First-principles data

compound; symmetry; theory; result
Ca1 Cu2 S4 Si1; I-42m, tetragonal; HSE06 hybrid DFT; total magnetic moment per atom 0.00 μB/atom
Hf5 Mn1 Sb3; P6_3/mcm, hexagonal; r2SCAN meta-GGA; "modulus of rigidity 52 GPa; Young's modulus of elasticity 138 GPa"